DFT results

compound & symmetry & method & result \\
\hline
Fr2Pb2O3 & I213 & r²SCAN+rVV10 & calculated least direct gap 2.02 eV; calculated band gap with spin-orbit coupling 1.43 eV; calculated least direct gap with spin-orbit coupling 1.43 eV \\
monoclinic zinc manganese sulfide Zn$_{4}$MnS$_{5}$ & Cm & DFT-HSE06 & calculated least direct gap 3.34 eV \\
monoclinic Hf1 O7 Si2 V1 & C2 & DFT-HSE06 & calculated least direct gap 3.55 eV; calculated band gap with spin-orbit coupling 3.50 eV \\
orthorhombic dipotassium barium hexanitrocuprate(II) & Fmmm & DFT-HSE06 & calculated least direct gap 2.74 eV \\
monoclinic Am1 C1 Na2 O7 P1 & P2$_{1}$/m & DFT-HSE06 & calculated least direct gap 3.21 eV \\
triclinic C$_{6}$H$_{7}$IN$_{2}$S & P$\bar{1}$ & DFT-HSE06 & calculated least direct gap 2.23 eV; calculated band gap with spin-orbit coupling 2.05 eV; calculated least direct gap with spin-orbit coupling 2.05 eV \\
trigonal potassium lithium tin fluoride KLiSnF$_{6}$ & P$\bar{3}$1c & DFT-HSE06 & calculated least direct gap 8.10 eV; calculated band gap with spin-orbit coupling 8.06 eV; calculated least direct gap with spin-orbit coupling 8.09 eV \\
tetragonal barium strontium lead fluoride BaSr$_{2}$PbF$_{8}$ & I4/mmm & DFT-r2SCAN & calculated least direct gap 5.98 eV; calculated band gap with spin-orbit coupling 5.24 eV \\
rhombohedral barium technetium oxide Ba$_{3}$Tc$_{2}$O$_{9}$ & R$\bar{3}$m & DFT-HSE06 & calculated least direct gap 0.64 eV \\
tetragonal lutetium plutonium oxide LuPuO$_{4}$ & P4/mmm & DFT-HSE06 & calculated least direct gap 1.57 eV \\
Ca3MgSe4 & P4/mmm & r²SCAN+rVV10 & calculated least direct gap 2.44 eV \\
monoclinic barium tungsten fluoride BaWF$_{7}$ & P2$_{1}$/m & DFT-HSE06 & calculated least direct gap 1.89 eV \\